Calculated properties

| compound | system | method | remark | result |
|---|---|---|---|---|
| thermal ALD of Ru on Ru(0001) from Ru(dmpd)2, then O2, then CH3OH | doses: 10 Pa for 2 s then 100 Pa for 10 s then 100 Pa for 10 s, with 5 s purges, dmpd: 2,4-dimethylpentadienyl | a mean-field microkinetic model on r2SCAN+rVV10//rev-vdW-DF2 (worse than guessing on published processes) | this model missed its lab check; the model has no sink for the precursor's carbon, so any that stays limits growth; no growth of Ru, with solid RuO2 favoured; that may be false, as this functional puts deposition too far uphill | net growth per cycle (GPC) of Ru at 100 °C 0.00 atoms/nm²; net growth per cycle (GPC) of Ru at 200 °C 0.00 atoms/nm² |
| thermally driven ALD of RuSi (pulse order: RuCl4, SiHCl3, H2) on the CsCl-type RuSi(110) surface terminated by ruthenium and silicon | doses: 10 Pa for 2 s then 100 Pa for 10 s then 100 Pa for 10 s, with 5 s purges | a mean-field microkinetic model on RPBE//rev-vdW-DF2 (worse than guessing on published processes) | this model missed its lab check; growth from the precursor alone may be false; some by-products' volatility is assumed; no growth of RuSi; that may be false, as this functional puts deposition too far uphill; a gap in growth may be false, as a full layer can jam in the model | net growth per cycle (GPC) of Ru at 300 °C 0.093 atoms/nm²; net growth per cycle (GPC) of Si at 300 °C 0.00 atoms/nm² |